DFT results

* Zr5Al (Cmmm): EAM (force field) Hill-averaged shear modulus G_H 23.87 GPa, Hill-averaged Young's modulus 65.61 GPa, maximum phonon frequency at Γ (simulation cell) 211.3 1/cm, Poisson's ratio (Hill) 0.374, speed of sound (longitudinal, polycrystalline) 4.488 km s⁻¹, polycrystalline shear wave velocity 2.013 km s⁻¹
* tetragonal TiNbMoZn (P4mm, No. 99), [001] axis strained uniaxially by -2%: PET-OMat-S (machine-learned potential) volume per atom 16 Å3/atom